DFT results

## (11$\bar{2}$0) ScIn$_2$AlN$_4$ surface in R3m, t$_{film}$ = 7.9 Å
DFT-r2SCAN results
⟨d$_{NN}$⟩: 2.116 angstrom
slab thickness between the outermost nuclei: 6.627 angstrom
min. internuclear distance: 1.897 angstrom

## Co7Pd in P-6m2
DFT-r2SCAN results
density of states within about 0.4 eV of the Fermi energy: 0.776 states/eV per atom
spin polarization P close to the Fermi level: -68.22 %
largest on-site spin moment: 1.965 μB

## (010) Sr$_3$RuC$_4$ surface in C2/m, t$_{film}$ = 3.7 Å
DFT-r2SCAN results
CBM depth below vacuum: 1.54 eV

## Ti$_3$WSi$_8$ in C222, neutral Si monovacancy (V$_{\mathrm{Si}}$) (next to 5 Si, 4 Ti and 1 W), cell size N$_{atoms}$ = 24
GAM results
density of states within about 0.4 eV of the Fermi energy: 0.379 states/eV per atom

## (001) CrB-type manganese monoboride surface, t$_{film}$ = 4.4 Å
r2SCAN+rVV10 results
magnetic moment per atom: 1.21 μB/atom

## TiS$_2$I$_2$, Hf at the Ti position (Hf$_{\mathrm{Ti}}$) in a sheet, 1-in-8 replacement
DFT-HSE06 results
calculated largest energy gap near the Fermi level: 1.815 eV
calculated energy separation between the highest filled and lowest empty states: 1.815 eV

## Ti$_2$Ta$_3$Si$_4$ in P2$_1$/c
DFT-PBEsol results
density of states within about 0.4 eV of the Fermi energy: 0.437 states/eV per atom

## Cs$_2$KRhCl$_6$ in Fm$\bar{3}$m, neutral Cs monovacancy (V$_{\mathrm{Cs}}$), 40-atom cell, chemical potentials of the pure elements
r2SCAN+D3(BJ) results
E$_{form}$: 5.37 eV